DFT results

r²SCAN+rVV10 predicts that the (111) surface of YAu (Cmcm) has a work function of 3.48 eV. band alignment in G0W0 (on r²SCAN's bands) gives a (100) slab of Ga4In2Hg3S12 (I-4) an ionisation energy by G0W0 of 7.60 eV and an electron affinity by G0W0 at the most stable face of 4.88 eV.